Calculations on the (001) surface of C3O6N8 (P21212, no. 18) with r2SCAN+rVV10 yield a surface energy of 0.1 J/m².

Calculations on ScIn3S6 (scandium indium sulfide) (I41/amd, no. 141) (temperature: 300) with r2SCAN+rVV10 yield a lattice thermal conductivity in its best direction at 300 K by the Boltzmann equation in r2SCAN of 2.52 W/(m K), a mean lattice thermal conductivity with one isotope of each element at 300 K by the Boltzmann equation in r2SCAN of 2.51 W/(m K), a share of the heat-carrying phonons' scattering that is by four-phonon collisions at 300 K by the Boltzmann equation in r2SCAN of 7.1 %, a free path beyond which half of the heat is carried at 300 K by the Boltzmann equation in r2SCAN of 78.1 nm, a lattice thermal conductivity along a at 300 K by the Boltzmann equation in r2SCAN of 2.49 W/(m K) and a lattice thermal conductivity along b at 300 K by the Boltzmann equation in r2SCAN of 2.49 W/(m K).

With r2SCAN+rVV10, we obtain for Sr-celsian (strontium aluminosilicate) (C2/c, no. 15) a shear modulus of 31 GPa and a Young's modulus of 83 GPa.

Calculations on strontium pyroantimonate weberite with DFT (r2SCAN) yield an electrons' distance to the next band at their edge of 3.27 eV, a holes' least distance to the next band, among the states near their edge of 0.11 eV, a hole mass in the lightest direction of 1.34 mₑ, a hole mass in the heaviest direction of 6.40 mₑ, a distance from the holes' edge to the other spin's of 0.00 eV and a holes' distance to the next band at their edge of 0.38 eV.

Calculations on Sr2GaTaO6 (strontium gallium tantalate) (I4/m, no. 87) (gap: HSE06, wavelength: 589, thickness: 500) with r2SCAN with independent particles and HSE06's gap, at long wavelengths yield a long-wave refractive index by independent particles of 1.99 and a long-wave birefringence by independent particles of 0.007.

With DFT (r2SCAN), we obtain for Ag2ZnGeTe4 (I-4, no. 82) a volume of 31 Å³ per atom.

With Meep, on r2SCAN, we obtain for Heusler ScCu2Al a wire-grid extinction ratio at 365 nm of 29.9 dB and a wire-grid transmittance at 365 nm of 65 %.

With r2SCAN+rVV10, we obtain for La2TmSi2 (lanthanum thulium silicide) (P4/mbm, no. 127) a formation energy of -0.8 eV per atom.